Q: What does rev-vdW-DF2 give for Ir(cyclo[C(CH2)CHCHCHCH])(chd) adsorbed on Ir(100) (chd: 1,3-cyclohexadiene) (remark: an adsorbate's ring lies on the surface, and has nearly left its metal)?
A: The shortest adsorbate-surface Ir-Ir bond length is 2.52 Å, the nearest-neighbour C_ads–Ir_surf distance is 2.13 Å, the maximum Ir-C bond length within the adsorbate is 2.19 Å and the longest C-C bond length in the adsorbate is 1.53 Å.